## 1T-CNb₂S₂, free-standing 2D crystal, layer count 2
LDA results
E_vac − EF: 5.8 eV

## rock-salt indium monoarsenide (001), t_film = 14.4 Å
PBE+D3(BJ) results
E_vac − EF: 4.6 eV
measured: InAs (F-43m): work function = 4.55 eV (300 K, photoelectric emission)

## Br₂Cl₂Ti in C2
r²SCAN+D3(BJ) results
mean Cl NN distance: 2.279 Å
mean Br NN distance: 2.421 Å

## InTe (indium(II) telluride) in Fm3̄m, neutral In-on-Te antisite (InTe), 32 atoms/cell
PBEsol results
average displacement of first-nearest-neighbor atoms away from the defect site: -0.060 Å
maximum atomic displacement in the host lattice: 0.060 Å

## CuSnS2 in P4mm, sheet, 5 layers
LDA results
DOS near EF (about ±0.2 eV): 0.330 states/eV per atom

## La₂NiSb₄Zn in P4̄m2, neutral Zn-on-Sb antisite (ZnSb) (site 2 of 3), 32 atoms/cell
PBE results
average displacement of first-nearest-neighbor atoms away from the defect site: -0.003 Å
maximum atomic displacement in the host lattice: 0.130 Å

## CoN₃Th₂ in Immm
PBEsol results
DOS near EF (about ±0.2 eV): 0.445 states/eV per atom

## Ge₅N₈Sn in Pm, neutral N-site vacancy (VN) (site 4 of 8), 28-atom host supercell, chemical potentials taken from the elemental phases
PET-OMat-S+D3(BJ) (machine-learned potential) results
formation enthalpy: 2.5 eV